Q: What does r²SCAN give for the Cu-Au-Al compound Cu5Au2Al (No. 139) (on the lattice of Cu5Zn2Al)?
A: The B0 is 236 GPa.

Q: What does rigid-ion Morse (force field) give for Sn3GeO8 (No. 21)?
A: The B0 is 182 GPa.

Q: What does EAM (force field) give for the Pt-Cu compound Pt3Cu4 (No. 160)?
A: The B0 is 166 GPa.

Q: What does PET-OMAD-S (machine-learned potential) give for ZrNbSi2Sb2 (No. 99)?
A: The B0 is 122 GPa.

Q: What does r²SCAN give for L12 Ni3Fe?
A: The B0 is 212 GPa.

Task: estimate the PBEsol result for SrPtSn3 (I4mm).
Answer: B0 65 GPa

Q: What does SevenNet-0 (machine-learned potential) give for FePd8 (I4/mmm)?
A: The B0 is 157 GPa.

Task: estimate the MACE-MPA-0 (machine-learned potential) result for the Ti-V-Co compound TiV2Co (No. 71).
Answer: B0 163 GPa

Task: estimate the PBEsol result for Y2LuZn6Al6 (Fmmm).
Answer: B0 90 GPa

Task: estimate the PET-MAD-S 1.6 (machine-learned potential) result for CdZn4S3Se2 (I-4m2).
Answer: B0 66 GPa

Q: What does SevenNet-l3i5 (machine-learned potential) give for Ta8Co (I4/mmm)?
A: The B0 is 205 GPa.

Q: What does MACE-MPA-0 (machine-learned potential) give for the Sc-Pt-Pb compound ScPt2Pb (No. 63)?
A: The B0 is 90 GPa.

Q: What does EAM (force field) give for the Co-Pb compound Co7Pb (No. 139)?
A: The B0 is 150 GPa.

Task: estimate the PBEsol result for Ga3AlAsBi3 (No. 25).
Answer: B0 47 GPa

Task: estimate the MACE-MPA-0 (machine-learned potential) result for IrCu4Ag (P3m1).
Answer: B0 143 GPa

Task: estimate the MACE-MPA-0 (machine-learned potential) result for the Sc-Ir-Co compound Sc4IrCo (No. 123).
Answer: B0 69 GPa

Task: estimate the r²SCAN result for the Sc-Au-Al-Zn compound Sc3Au2Al2Zn2 (No. 8).
Answer: B0 98 GPa

Q: What does PBEsol give for the indium bismuth selenide In2BiSe (No. 166)?
A: The B0 is 53 GPa.

Q: What does MACE-MPA-0 (machine-learned potential) give for the Rh-Cd-Cu compound RhCd3Cu4 (No. 139)?
A: The B0 is 106 GPa.

Task: estimate the PET-MAD-S 1.6 (machine-learned potential) result for La3AsS3 (P21/m).
Answer: B0 59 GPa

Q: What does PET-OMat-S (machine-learned potential) give for the cesium silver thallium selenide CsAg2TlSe2 (No. 164)?
A: The B0 is 29 GPa.

Q: What does PET-OMat-S (machine-learned potential) give for the Ti-Cu-Al compound Ti3Cu2Al (No. 123)?
A: The B0 is 117 GPa.

Task: estimate the PET-OMat-S (machine-learned potential) result for the Mg-Y-Co compound Mg3Y2Co2 (No. 65).
Answer: B0 48 GPa

Q: What does MACE-MPA-0 (machine-learned potential) give for the Zr-Ni-Ru-Ga compound Zr8NiRuGa2 (No. 89)?
A: The B0 is 103 GPa.